Computed values

amorphous ZrO2 on amorphous Al2O3, Zr atom (bonded to 6 O at 2.07 to 2.61 Å; 2.2 Å from the defect's centre; 1.6 Å into the amorphous ZrO2 from the interface) at an O vacancy (charge +1; spin moment 1 μB; 1.8 Å into the amorphous ZrO2 from the interface) in a stack | HSE06 (remark: one small model of the interface) | net charge on Zr from ground-state IAO population analysis: 1.34 e
Ge dangling bond back-bonded to three Si atoms near the SiO2/relaxed Si0.75Ge0.25(001) interface, 0.5 Å into the Si0.75Ge0.25 from interface 2, total charge 0, reaction: Ge• + H2O → Ge-OH + H | RPBE + transition-state theory with a kT/h prefactor (remark: one path at one site in one model; the released atom ends up bonded, not free; not checked against measurements) | log10 kr (s⁻¹, ZPE-corrected, T = 125 °C): 6.6 | log10 kr (s⁻¹, ZPE-corrected, T = 400 °C): 9.4
H_ad–Co_Mo complex, free-standing 2H-phase MoS2 single layer | r²SCAN+rVV10 (remark: not checked against measurements) | binding energy Eb (energy released on pairing) for neutral pair from neutral constituents: 2.13 eV
aluminum nitride (No. 186), brittle cleavage on a (10-10) plane containing an interstitial iron layer, WZ phase, Fe coverage of the plane 1.62 nm⁻² = 1 per 4 primitive surface cells, cell charge q = 0, interlayer distance at the cut 1.79 Å, both surfaces Al–N terminated | PBEsol on rescaled r²SCAN geometries (remark: not checked against measurements; may depend on the slab's thickness) | change in relaxed work of separation per Fe atom (bulk-to-surface segregation energy, negative if embrittling): -3.56 eV | relative change in relaxed cleavage energy compared with the pristine crystal: -19.6 % | relaxed W_sep (total for the two surfaces): 3.77 J/m2
am-Ga2O3, O atom (bonded to 3 Ga; 2.88 Å from the defect) (the lower in shift of 2 such) at an O vacancy holding one H (charge -1; as H on metal; the missing O was bonded to 3 Ga; nearest metals Ga at 1.6 Å, Ga at 1.9 Å, Ga at 2.1 Å, Ga at 3.2 Å and Ga at 3.4 Å) | r2SCAN (remark: not checked against measurements; a learned potential made the glass; metals trap two of the electrons; without the cell's charged background, about 0.2 eV higher per unit of positive charge; with the core hole its sign may differ) | initial-state contribution to the O 1s binding energy shift from the average over O atoms in the defect-free film: -0.32 eV | initial-state chemical shift of the O 1s XPS binding energy from the same atom's defect-free value: -0.05 eV
Al0.25Ga0.75N with Si3N4 films on its polar faces, N vacancy (charge -1; 4.0 Å into the amorphous Si3N4 from the interface at the N face (000-1) of Al0.25Ga0.75N; nearest its centre are Si at 1.3 Å, Si at 2.1 Å and N at 2.3 Å) in a stack | PBEsol on HSE06 geometries (remark: atoms' shifts narrowly missed their lab check; one small model of the interface; a bond of the stack has broken) | defect-induced initial-state N 1s core-level shift for one atom 2.8 Å from the defect center: -0.35 eV | defect-induced N 1s core-level binding energy shift (initial-state approximation, single atom at 3.0 Å from the defect centre, lower-valued of 2 groups there): -0.39 eV | defect-induced N 1s BE shift without final-state effects (mean of 2 atoms 3.0 Å from the defect center, higher signed value of the 2 site types there): -0.25 eV | defect-induced initial-state Si 2p core-level shift for one atom 3.0 Å from the defect center: -1.59 eV | defect-induced Si 2p core-level binding energy shift (initial-state approximation, single atom at 3.1 Å from the defect centre, lower-valued of 2 groups there): -0.36 eV | defect-induced chemical shift of the silicon 2p binding energy (initial state, one atom, higher-valued of 2 environments at 3.1 Å from the defect centre): -0.12 eV
Rh(C2H4)2(acac) adsorbed on Rh(211) precovered with 4.5 Si per nm², 1.78 nm² cell, acac: acetylacetonate | RPBE//rev-vdW-DF2 (remark: the same calculation in rev-vdW-DF2 missed its lab check on clean surfaces; it binds differently on the clean surface) | weakening of adsorption relative to the clean surface (positive if weaker): 0.13 eV
In-Zn-O in the amorphous phase (In:Zn at. ratio 1:2), O atom (bonded to 4 Zn at 1.91 to 1.97 Å), non-defective cell, melt-quench realization 3 | HSE06 on r²SCAN geometries (remark: such values missed their lab check; a learned potential made the glass) | NQCC C_Q for ¹⁷O: -1.79 MHz
bare molybdenum (110) substrate, band of the symmetric Mo-C stretch of C bonded to Co, three Mo and O (mixed with the skeletal bend at C bonded to Co, three Mo and O; one mode per cell) at the reacting site after the step CoCp(CO)2 → Co(C5H5)(CO)* + CO*, computational cell 1.1 nm² in area | PBEsol (remark: such values missed their lab check in r2SCAN+rVV10; the product may have lower forms) | wave number (harmonic): 597 cm^-1
amorphous In-Ga-Zn oxide (In:Ga:Zn = 2:1:3), In atom (bonded to 5 O; to 6 O without the defect; 2.20 Å from the defect) at an O vacancy holding one H (charge -1; as H on metal; the missing O was bonded to 2 In, 1 Ga and 1 Zn; nearest metals In at 1.8 Å, In at 2.2 Å, Ga at 2.4 Å, Zn at 2.8 Å and Zn at 3.4 Å) | HSE06 on r²SCAN geometries (remark: such values missed their lab check, which had only other elements; a learned potential made the glass; it may ionize in a larger cell; metals trap two of the electrons, and in HSE06 such forms are almost never as stable as charge +1; includes a lasting rearrangement of the glass) | quadrupole coupling constant C_Q of ¹¹⁵In: 246 MHz
hydroxylated monoclinic ZrO2(-111), with 4.5 bridging OH per nm², O atom (bonded to C and Al, and to Zr of the surface) of intact adsorbed AlMe2(OiPr), coverage 0.75 per nm² | PBEsol ΔSCF on r²SCAN+rVV10 geometries (remark: not checked against measurements; a bond of the surface opens) | O 1s binding energy shift relative to O bonded to C and Al in gas-phase AlMe2(OiPr): -0.65 eV
hydroxylated α-cristobalite SiO2(101) (single silanols, 4.9 OH/nm²), band of the O-H stretch of OH bonded to Hf (the highest in wavenumber of 3 such; one mode per cell) at the reacting site after the step O-Hf(NEtMe)(OH)2* + H2O → O-Hf(OH)3* + HNEtMe (earlier: Hf(NEtMe)4 binds at O-H and loses NEtMe as HNEtMe, then H2O replaces the grafted group's NEtMe with OH, releasing HNEtMe (twice)), computational cell 1.6 nm² in area | rev-vdW-DF2 (remark: such values missed their lab check in r2SCAN+rVV10; the product may have lower forms) | wave number (harmonic): 3803 cm^-1